Computed values

orthorhombic ErNiB$_{4}$ (space group Pbam) by DFT (r2SCAN) -> absorption of a small sphere in water (400 to 700 nm) 15 μm²/μm³, absorption of a small sphere in water (700 to 1350 nm) 8.6 μm²/μm³
hexagonal MgAuIn (space group P$\bar{6}$2m) by DFT (r2SCAN) -> absorption of a small sphere in water (400 to 700 nm) 12 μm²/μm³, absorption of a small sphere in water (700 to 1350 nm) 3.4 μm²/μm³
orthorhombic YbNiGe$_{2}$ (space group Immm) by DFT (r2SCAN) -> absorption of a small sphere in water (400 to 700 nm) 16 μm²/μm³, absorption of a small sphere in water (700 to 1350 nm) 6.0 μm²/μm³
trigonal BaSrMg$_{2}$Sn$_{2}$ (space group P$\bar{3}$m1) by DFT (r2SCAN) -> absorption of a small sphere in water (400 to 700 nm) 16 μm²/μm³, absorption of a small sphere in water (700 to 1350 nm) 2.6 μm²/μm³
orthorhombic CaLa$_{2}$Bi$_{3}$ (space group Immm) by r2SCAN+rVV10 -> absorption of a small sphere in water (400 to 700 nm) 14 μm²/μm³, absorption of a small sphere in water (700 to 1350 nm) 10 μm²/μm³
orthorhombic Rh$_{5}$Sn$_{3}$ (space group Pbam) by DFT (r2SCAN) -> absorption of a small sphere in water (400 to 700 nm) 17 μm²/μm³, absorption of a small sphere in water (700 to 1350 nm) 3.2 μm²/μm³
tetragonal YMg$_{4}$Pd$_{2}$ (space group P4$_{2}$/mnm) by DFT (r2SCAN) -> absorption of a small sphere in water (400 to 700 nm) 27 μm²/μm³, absorption of a small sphere in water (700 to 1350 nm) 3.9 μm²/μm³
monoclinic Cu$_{3}$Ga$_{4}$ (space group C2/m) by DFT (r2SCAN) -> absorption of a small sphere in water (400 to 700 nm) 9.4 μm²/μm³, absorption of a small sphere in water (700 to 1350 nm) 2.8 μm²/μm³
orthorhombic AgAl$_{2}$ (space group Pmmn) by DFT (r2SCAN) -> absorption of a small sphere in water (400 to 700 nm) 7.1 μm²/μm³, absorption of a small sphere in water (700 to 1350 nm) 1.6 μm²/μm³
trigonal BaSrIn$_{2}$Ge$_{2}$ (space group P$\bar{3}$m1) by DFT (r2SCAN) -> absorption of a small sphere in water (400 to 700 nm) 13 μm²/μm³, absorption of a small sphere in water (700 to 1350 nm) 6.7 μm²/μm³
tetragonal TiNiIr$_{2}$ (space group P4/mmm) by DFT (r2SCAN) -> absorption of a small sphere in water (400 to 700 nm) 6.2 μm²/μm³, absorption of a small sphere in water (700 to 1350 nm) 3.0 μm²/μm³
hexagonal Zr$_{5}$Si$_{3}$N (space group P6$_{3}$/mcm) by DFT (r2SCAN) -> absorption of a small sphere in water (400 to 700 nm) 12 μm²/μm³, absorption of a small sphere in water (700 to 1350 nm) 5.5 μm²/μm³